SrCaZnAs2 in Cmc21
functional: PET-OMat-S (machine-learned potential)
atomic volume: 25.7 A^3/atom

orthorhombic Ta3TiCo2 in #42
functional: DFT-r2SCAN
atomic volume: 15.1 A^3/atom

cubic AlSb in #216, (111) in-plane biaxial strain of +2%
functional: DFT-PBEsol
total energy per atom referenced to zero strain: 7.974 meV/atom
half-trace of the in-plane stress tensor (compression negative): 2.200 GPa

tetragonal CdAg6Al in #123
functional: DFT-PBEsol
incompressibility: 113 GPa

tetragonal ScAu2Sb in #139
functional: DFT-PBEsol
incompressibility: 114 GPa

β-BaZrF6, (001) in-plane biaxial strain of +3%
functional: PET-OMat-S (machine-learned potential)
remark: without LO-TO splitting
ω_max(Γ): 533 cm^-1

Ca2ZrGeN4 in P2/m, at 4 GPa
functional: evGW0@PBEsol
theoretical energy gap: 1.62 eV

tetragonal MgHgSi2Sb4 in #82
functional: DFT-PBEsol
formation enthalpy: 0.06 eV per atom